V4Ti4CN7 in #38 | r²SCAN+rVV10 (remark: doubtful) | density of states within about 0.4 eV of the Fermi energy: 0.500 states/eV per atom | spin polarization near EF: 25.52 % | max. atomic spin moment ms: 1.441 μB
MoRe2O9 in #123 | r2SCAN meta-GGA | density of states within about 0.4 eV of the Fermi energy: 0.169 states/eV per atom
Ta3Hf4TiSi8 in Pmm2 | DFT (PBE) | density of states within about 0.4 eV of the Fermi energy: 0.525 states/eV per atom
HfTi3Si8 in C222, +1% biaxial strain in the (001) plane | WC | density of states within about 0.4 eV of the Fermi energy: 0.344 states/eV per atom
WNbTe4 in #31, +2.4% biaxial strain parallel to (100), zero out-of-plane strain | DFT (PBE) | density of states within about 0.4 eV of the Fermi energy: 0.393 states/eV per atom
PtIrO4 in #47, -0.5% (001) biaxial strain | DFT (PBE) | density of states within about 0.4 eV of the Fermi energy: 0.504 states/eV per atom | strain energy: 1.116 meV/atom | avg. in-plane stress (+ = tension): -2.998 GPa
Hf2ZrNbO8 in I-42m | DFT (PBE) (remark: doubtful) | density of states within about 0.4 eV of the Fermi energy: 0.333 states/eV per atom
NiPd in #59, magnetic moments reversed on every other (010) plane | r2SCAN meta-GGA (remark: doubtful) | density of states within about 0.4 eV of the Fermi energy: 1.138 states/eV per atom
Sn6AgCuAu4 in #156, +0.5% strain applied along the [0001] axis | DFT (PBEsol) | density of states within about 0.4 eV of the Fermi energy: 0.341 states/eV per atom | uniaxial stress σ (positive in tension): 0.667 GPa
TiZr2N3 in #11 | PW91 | density of states within about 0.4 eV of the Fermi energy: 0.366 states/eV per atom
Mn6Fe3GeSi2 in #164 | DFT (PBEsol) (remark: doubtful) | density of states within about 0.4 eV of the Fermi energy: 0.977 states/eV per atom
PdRuOs4 in Cmme, on the lattice of PdRuFe4 | DFT (PBE) | density of states within about 0.4 eV of the Fermi energy: 1.313 states/eV per atom
Y3Ni13B2 in P6/mmm | DFT (PBE) | density of states within about 0.4 eV of the Fermi energy: 0.782 states/eV per atom | spin polarization near EF: -3.03 % | max. atomic spin moment ms: 0.052 μB
Hf6CN5 in #164, uniaxially strained by +1% along [1-100], zero transverse strain | r²SCAN+rVV10 | density of states within about 0.4 eV of the Fermi energy: 0.265 states/eV per atom
Ni5Ge3 in C2/c, +2% uniaxial strain along [001] | DFT-LDA | density of states within about 0.4 eV of the Fermi energy: 0.511 states/eV per atom | strain energy: 2.656 meV/atom | uniaxial stress σ (positive in tension): 3.577 GPa
Ta2ZrHfS8 in #10 | DFT-LDA | density of states within about 0.4 eV of the Fermi energy: 0.352 states/eV per atom
Ta3C2Si in #194 | r²SCAN+SOC | density of states within about 0.4 eV of the Fermi energy: 0.431 states/eV per atom
Sn6In3PdAu2 in #8 | DFT (PBE) | density of states within about 0.4 eV of the Fermi energy: 0.420 states/eV per atom
RuTiSr2O6 in #127 | DFT (PBE) | density of states within about 0.4 eV of the Fermi energy: 0.265 states/eV per atom | energy relative to the I4/m ordering: 7.960 meV/atom
TaZr2HfSe8 in #12, applied [001]–[010] shear of +2.4% | rev-vdW-DF2 (remark: doubtful) | density of states within about 0.4 eV of the Fermi energy: 0.281 states/eV per atom
MoWTi2S8 in #156, applied [1-100]–[11-20] shear of +1.2% | rev-vdW-DF2 | density of states within about 0.4 eV of the Fermi energy: 0.198 states/eV per atom | strain energy: 0.532 meV/atom | shear stress: 0.780 GPa
Al8Mn4La in #139, -1.5% (001) biaxial strain | DFT (PBEsol) | density of states within about 0.4 eV of the Fermi energy: 0.715 states/eV per atom | spin polarization near EF: -15.49 % | max. atomic spin moment ms: 2.090 μB | strain energy: 6.183 meV/atom | avg. in-plane stress (+ = tension): -4.202 GPa
Zn4CdCuO6 in #8 | DFT-LDA | density of states within about 0.4 eV of the Fermi energy: 0.221 states/eV per atom | spin polarization near EF: -83.89 % | max. atomic spin moment ms: 0.566 μB
Nb4Ti4C5 in #8, +3.6% (001) biaxial strain | DFT (PBEsol) | density of states within about 0.4 eV of the Fermi energy: 0.485 states/eV per atom | strain energy: 34.81 meV/atom | avg. in-plane stress (+ = tension): 11.95 GPa